DFT results

According to SevenNet-0 (machine-learned potential), a neutral Mn-on-Ru antisite in MnRu2As (space group P4/mmm) (32-atom cell, from the pure elements) has a formation energy of 0.15 eV.